Crystal, System, Functional, Remark, Result
amorphous phase of In-Ga-Zn-O with 2:1:2 cation stoichiometry, "Ga atom (bonded to 4 O; 2.29 Å from the defect) at interstitial H (charge +1; as a hydroxyl; nearest metals Ga at 2.3 Å, Ga at 2.5 Å, Zn at 2.7 Å, Ga at 3.3 Å and In at 3.3 Å)", LAK on r²SCAN geometries, such values missed their lab check; a learned potential made the glass; includes a lasting rearrangement of the glass, quadrupole coupling C_Q of ⁷¹Ga 20.7 MHz
amorphous In-Ga-Zn oxide (In:Ga:Zn = 3:1:2), "Ga atom (bonded to 4 O at 1.82 to 1.88 Å), defect-free, quenched sample 7", LAK on r²SCAN geometries, "such values missed their lab check; a learned potential made the glass; the sign means little, as η is near 1", quadrupole coupling C_Q of ⁷¹Ga -12.7 MHz
amorphous indium gallium oxide with an atomic In:Ga ratio of 1:5, "Ga atom (bonded to 4 O and 1 H; to 4 O without the defect; 1.83 Å from the defect) at interstitial H (charge -1; as H on metal; nearest metals Ga at 1.7 Å, Ga at 1.8 Å, Ga at 2.3 Å, Ga at 2.8 Å and In at 3.3 Å)", HSE06 on r²SCAN geometries, such values missed their lab check; a learned potential made the glass; usually not the lowest form at this charge, quadrupole coupling C_Q of ⁷¹Ga -19.4 MHz
amorphous InGaZnO4 quenched at 270 K/ps, "Ga atom (bonded to 4 O; 3.14 Å from the defect) at an O vacancy holding one H (charge +1; as H on metal; the missing O was bonded to 1 In, 1 Ga and 2 Zn; nearest metals Zn at 1.6 Å, In at 2.2 Å, Zn at 2.6 Å, Ga at 3.1 Å and In at 3.4 Å)", r2SCAN, such values missed their lab check; a learned potential made the glass; includes a lasting rearrangement of the glass, quadrupole coupling C_Q of ⁷¹Ga -23.6 MHz; field-gradient asymmetry η 0.43
amorphous phase of In-Ga-Zn-O with 1:1:2 cation stoichiometry, "Ga atom (bonded to 4 O; 3.20 Å from the defect) at interstitial H (charge -1; as a hydroxyl; nearest metals Zn at 2.4 Å, Ga at 2.6 Å, Ga at 2.7 Å, Zn at 3.0 Å and Ga at 3.0 Å)", r2SCAN, "such values missed their lab check; a learned potential made the glass; metals trap two of the electrons, and in HSE06 such forms are almost never as stable as charge +1", quadrupole coupling C_Q of ⁷¹Ga 14.4 MHz; field-gradient asymmetry η 0.37
amorphous phase of In-Ga-Zn-O with 4:2:3 cation stoichiometry, "Ga atom (bonded to 4 O; to 5 O without the defect; 3.07 Å from the defect) at interstitial H (charge -1; as H on metal; nearest metals In at 1.7 Å, In at 2.1 Å, Zn at 2.9 Å, Ga at 3.0 Å and In at 3.1 Å)", r2SCAN, such values missed their lab check; a learned potential made the glass; usually not the lowest form at this charge, quadrupole coupling C_Q of ⁷¹Ga -19.0 MHz; field-gradient asymmetry η 0.47
amorphous phase of In-Ga-Zn-O with 1:2:1 cation stoichiometry, "Ga atom (bonded to 4 O; to 5 O without the defect; 2.35 Å from the defect) at an O vacancy holding two H (charge 0; as two H on metals; the missing O was bonded to 1 Ga and 3 Zn; nearest metals Zn at 1.7 Å, Zn at 1.9 Å, Zn at 1.9 Å, Ga at 2.4 Å and In at 3.5 Å)", HSE06 on r²SCAN geometries, such values missed their lab check; a learned potential made the glass; includes a lasting rearrangement of the glass, quadrupole coupling C_Q of ⁷¹Ga 23.7 MHz
amorphous phase of In-Ga-Zn-O with 3:1:1 cation stoichiometry, "Ga atom (bonded to 5 O; 2.96 Å from the defect) at interstitial H (charge -1; as a hydroxyl; nearest metals Zn at 2.3 Å, Zn at 2.5 Å, In at 2.5 Å, In at 2.8 Å and Ga at 3.0 Å)", LAK on r²SCAN geometries, "such values missed their lab check; a learned potential made the glass; metals trap two of the electrons, and in HSE06 such forms are almost never as stable as charge +1; includes a lasting rearrangement of the glass", quadrupole coupling C_Q of ⁷¹Ga -16.0 MHz
amorphous indium gallium oxide with an atomic In:Ga ratio of 2:1, "Ga atom (bonded to 5 O at 1.83 to 2.05 Å), pristine, quenched model 1", r²SCAN with semicore states, "such values missed their lab check; a learned potential made the glass; the sign means little, as η is near 1", quadrupole coupling C_Q of ⁷¹Ga 14.4 MHz
amorphous Ga2O3, "Ga atom (bonded to 4 O; 3.73 Å from the defect) at an O vacancy (charge 0; the missing O was bonded to 3 Ga; nearest metals Ga at 1.3 Å, Ga at 1.7 Å, Ga at 3.0 Å, Ga at 3.2 Å and Ga at 3.3 Å)", LAK on r²SCAN geometries, such values missed their lab check; a learned potential made the glass; includes a lasting rearrangement of the glass, quadrupole coupling C_Q of ⁷¹Ga -13.1 MHz
amorphous phase of In-Ga-Zn-O with 1:3:6 cation stoichiometry, "Ga atom (bonded to 4 O; 3.81 Å from the defect) at an O vacancy holding one H (charge +1; as H on metal; the missing O was bonded to 1 Ga and 2 Zn; nearest metals Ga at 1.8 Å, Zn at 1.9 Å, Zn at 2.3 Å, Zn at 2.6 Å and Ga at 3.3 Å)", LAK on r²SCAN geometries, such values missed their lab check; a learned potential made the glass, quadrupole coupling C_Q of ⁷¹Ga -22.3 MHz
amorphous phase of In-Ga-Zn-O with 3:2:1 cation stoichiometry, "Ga atom (bonded to 4 O; 3.80 Å from the defect) at an O vacancy holding one H (charge +1; as H on metal; the missing O was bonded to 2 In, 1 Ga and 1 Zn; nearest metals Ga at 1.9 Å, Zn at 2.5 Å, In at 2.7 Å, In at 3.1 Å and In at 3.6 Å)", HSE06 on r²SCAN geometries, such values missed their lab check; a learned potential made the glass, quadrupole coupling C_Q of ⁷¹Ga -15.2 MHz